At the PBEsol level, TiO2 anatase (film with +0.5% equibiaxial strain in the (001) plane, I41/amd symmetry, undistorted anatase axes ordered a ≤ b) (remark: not checked against measurements) shows a lattice parameter a of 3.789 Å, a lattice constant b of 3.789 Å, a length of lattice vector c of 9.481 Å and a V/Z of 34.02 Å^3.

At the ωB97M-V//ωB97X-D3(BJ) level, the gas-phase dissociative electron attachment e⁻ + SiF2(OSiMe3) → SiF2⁻ + OSiMe3 (remark: not checked against measurements) shows a thermodynamic energy threshold E_thr at 0 K of 3.28 eV.

According to PBEsol ΔSCF on r2SCAN+rVV10 geometries, a surface Ni atom (bonded to 5 Si, and to 2 Si of the adsorbate; 0.3 Å above the adsorbate-free surface's top heavy atom) beside intact adsorbed Si2H6 on bare NiSi(010), in the setting Pnma, whose b is the shortest axis (coverage 0.89 per nm²) (remark: its lab check passed, but had no case like this; the thin slab distorts; the surface is metastable, as it has a lower form; at best metastable, as a reacted form is lower) has a Ni 2p3/2 BE shift from the substrate signal of -0.24 eV.

At the r2SCAN+rVV10 level, the reaction HfCl4 → HfCl3* + Cl* at a full inhibitor layer of benzaldehyde (bound by benzaldehyde → C7H5O* + ½ H2; 2.0 per nm²), less one molecule per cell, on bare W(110) surface (surface cell area 1.48 nm²) shows a transition-state Hf–Cl distance (reacting atoms) of 2.93 Å and a transition-state Cl–W distance (reacting atoms) of 2.58 Å.

At the PBEsol ΔSCF on r2SCAN+rVV10 geometries level, a Hf atom (in Cl3Hf; bonded to 3 Cl, and to 3 O of the surface) of the adsorbed product of the step O-H* + HfCl4 → O-HfCl3* + HCl on hydroxyl-covered monoclinic HfO2(-111) with OH densities of 2.3 nm⁻² (terminal) and 2.3 nm⁻² (bridging) (adsorbed at a surface density of 0.76 × 10¹⁴ per cm²) (remark: not checked against measurements; the product may have lower forms; less sure for a transition metal in a compound) shows a XPS chemical shift of Hf 4f7/2 vs. Hf bonded to 4 Cl in HfCl4(g) of -2.34 eV.

According to a collision-limit estimate on CCSD(T)//PBE0-D3(BJ) with Lindemann falloff, the gas-phase reaction CH2CHCHCCCH2 → CH2CHCCCCH2 + H (remark: not checked against measurements) has a log k upper limit (base 10, k in s⁻¹) at 300 °C and 100 Pa N2 of -16.8.

At the HSE06-D3(BJ) on r2SCAN+rVV10 geometries level, a parallel bilayer of GaSe-type AlTe on InSe in AbbA CaaC stacking (stacking listed bottom to top, anions in uppercase, layers strained to a common in-plane lattice constant) (remark: not checked against measurements; sensitive to the layer spacing, which this method didn't relax) shows a relative stacking energy (AbbA BccB set to zero) of 2.34 meV per unit cell.

According to r2SCAN+rVV10, the etch step ClF3(g) → ClF (near the surface, with no covalent bond to it) + F (on 1 Si and 1 Ti) + F (on 1 Ti) (ClF3 breaking its Cl-F bond) on bare C54-TiSi2(001) (1.57 nm² supercell) (remark: the surface is metastable, as it has a lower form) has a change in zero-point energy from the separated reactants to the product of -0.02 eV.

According to RPBE, the Al-terminated θ-CuAl2(110) / 8.2 B atoms per nm² / Al2-terminated θ-CuAl2(110) junction (listed from the bottom up, close-packed rows parallel) (remark: the same calculation in r2SCAN missed its lab check; an idealized interface; the parted faces rebuild; a lower structure may exist) has a separation energy per unit area at the weakest plane of 1.78 J/m².

At the rev-vdW-DF2//r2SCAN+rVV10 level, the reaction C4H9S* → C4H9* + S* at a full inhibitor layer of butanethiol (bound by BuSH → C4H9S* + ½ H2; 5.9 per nm²) on bare Mo(110) (1.54 nm² cell) (remark: r2SCAN+rVV10 missed its lab check on layers' densities and losses; a structure isn't fully relaxed) shows an energy barrier to reaction of 0.77 eV.

According to r2SCAN, the (Bi_Si–F_i) defect complex in Si (charge 0, C3v symmetry, atom: the defect's F, with 1 Si as neighbours) has an on-site IFC along the stiffest principal axis (rest of the lattice fixed) of 15.1 eV/Å², a self-force constant along the middle principal axis with the rest of the lattice frozen of 4.86 eV/Å² and an on-site force constant along the softest direction (all other atoms fixed) of 4.82 eV/Å².

According to r2SCAN, an O atom (bonded to 3 In and 1 Zn; 3.84 Å from the defect) at interstitial H (charge -1; as H on metal; nearest metals In at 1.8 Å, Zn at 2.1 Å, In at 2.6 Å, Zn at 2.8 Å and In at 3.0 Å) in amorphous In-Ga-Zn oxide (In:Ga:Zn = 4:1:1) (remark: such values missed their lab check; a learned potential made the glass; usually not the lowest form at this charge) has a NQCC C_Q for ¹⁷O of -2.00 MHz and an electric field gradient asymmetry parameter of 0.38.

At the rev-vdW-DF2 on r2SCAN+rVV10 geometries level, the reaction B-N + NH3 → B-NH2 + H-N of one molecule with one B-N bond in H-containing amorphous SiBCN (8 at.% H, simulated as Si28B24N54C8H10) (one site selected for a low-lying product, d(B–N) = 1.51 Å, attacked B with 3 N neighbors, leaving N with 1 B and 2 Si, ∠ at N = 96° and 105° from this bond) (remark: not checked against measurements; the glass is a bond-switching model; this glass's gap and easiest reactions may be those of defects) shows an E(pre-reaction complex) − E(empty glass) − E(free molecule) of -0.63 eV.

According to r2SCAN+rVV10, an In dangling bond (backed by two P and one O) near the interface of Al2O3 on In-terminated InP(001) (0.4 Å into the InP from interface 2, the lower cation-terminated (001) face of InP against Al2O3, total charge 0, reaction: among the atoms of In• + HF, a step that breaks In-O, In-O, Al-O and O-H and forms In-O, In-O, In-O and O-H) (remark: one path at one site in one model; not checked against measurements) has a total-energy change from separated reactants to separated products of 0.61 eV.

According to rev-vdW-DF2, the band of the antisymmetric N-H stretch of weakly hydrogen-bonded NH2 bonded to Si (5 modes per cell) at the reacting site before the step N-H* + Hf(NMe2)4 → N-Hf(NMe2)3* + HNMe2 on β-Si3N4(0001) with 6.0 NH2 and 6.0 NH per nm² (1.5 nm² cell) (remark: such values missed their lab check in r2SCAN+rVV10) has an ω_harm (intensity-weighted mean) of 3491 cm^-1.

At the r2SCAN+rVV10 on r2SCAN geometries level, an Cu atom inserted into amorphous GeSe2 (+1 charge state, Fermi level at the middle of the gap, averaged over supercells using the most stable site in each) (remark: not checked against measurements; a learned potential made the glass; the guest binds to a flaw of the glass in some cells; the glass settled further in some cells) shows an E_sol (ref. bulk Cu) of 0.09 eV and an insertion energy relative to an isolated Cu atom of -4.04 eV.

According to HSE06-D3(BJ)//r2SCAN+rVV10 with a ωB97M-V cluster correction, the etch step (*O)3SiF + MeOH(g) → (*O)2SiF(OCH3) + *OH (MeOH breaking the Si-O back bond) on α-cristobalite SiO2 cut along the (101) plane and hydroxylated to 4.9 Q³ Si–OH groups per nm² (cell area 1.63 nm²) (remark: not checked against measurements) has an adsorption energy E_ads before reaction (negative = exothermic) of -0.71 eV and a reaction energy from separated reactants to product of 0.48 eV.

At the r2SCAN-D4//ωB97X-D3(BJ) level, the gas-phase ion-pair formation e⁻ + GeH2(NH2) → GeH(NH2)⁺ + H⁻ + e⁻ (remark: not checked against measurements) shows a thermodynamic energy threshold E_thr at 0 K of 9.76 eV.

According to r2SCAN+rVV10, the reaction O-H* + BuCN → O-(BuCN·H)* (BuCN = pentanenitrile) on a-Al2O3 (7.2 OH/nm²) (surface cell area 1.11 nm²) (remark: this method missed its lab check on barriers; a higher saddle may lie on the way; one patch of a glass that a learned potential made; the slab has a lower form) has a surface reaction barrier starting from the adsorbed state of 1.36 eV and an apparent activation energy relative to the separated reactants of 0.19 eV.

At the r2SCAN-D4//ωB97X-D3(BJ) level, the EI fragmentation RhF(CO)2 + e⁻ → [CO]⁺ + RhF(CO) + 2e⁻ (gas phase) (remark: not checked against measurements; a ground state's spin is unsure) shows a thermodynamic energy threshold E_thr at 0 K of 16.02 eV.

According to r2SCAN, hydrogen at the Σ7 (321)[-111] symmetric tilt grain boundary in fcc rhodium (A = 0.81 nm² per solute) (remark: only its sign was checked against measurements; the host has moments that may be an artifact) has a Rice-Wang change in cleavage work per impurity atom (negative when embrittling), impurity at its minimum-energy site on either cleaved surface of -0.65 eV and a W_sep(segregated) − W_sep(clean), solute at the lowest-energy site on either fracture surface of -0.13 J/m².

According to r2SCAN, Cu at the coincidence interface of Rh(111) with bcc Ta(110) (substituting on the most open Rh site, one solute atom per 0.75 nm², matched at 6:5 surface cells, rotated by 19.5°, Ta strained by -0.4% and -2.4%) (remark: not checked against measurements; an idealized interface, with no sites tried inside the Ta) has an E_seg relative to a substitutional site in bulk Rh (negative if bound) of 0.17 eV.

At the r2SCAN level, an O atom (bonded to 3 Ga; 3.38 Å from the defect) at interstitial H (charge +1; as a hydroxyl; nearest metals In at 2.4 Å, Ga at 2.6 Å, In at 2.7 Å, In at 2.9 Å and Ga at 3.2 Å) in a-InGaO (In:Ga = 3:1) (remark: not checked against measurements; a learned potential made the glass; without the cell's charged background, about 0.2 eV higher per unit of positive charge; with the core hole its sign may differ) shows an initial-state chemical shift of the O 1s binding energy from its mean in the defect-free film of 0.80 eV and an initial-state chemical shift of the O 1s XPS binding energy from the same atom's defect-free value of 0.03 eV.

According to r2SCAN + a Boltzmann size-effect model, ScGe (Cmcm) ((001) surface orientation, [100] transport direction, no grain boundaries, purely diffuse surface scattering) (remark: not checked against measurements; its bulk resistivity comes from a calculation that missed its lab check) has a line resistivity at 295 K (5 nm CD, aspect ratio 1) of 200 μΩ·cm, a line resistivity at 295 K (10 nm CD, aspect ratio 1) of 129 μΩ·cm and a line resistivity at 295 K (20 nm CD, aspect ratio 1) of 94.4 μΩ·cm.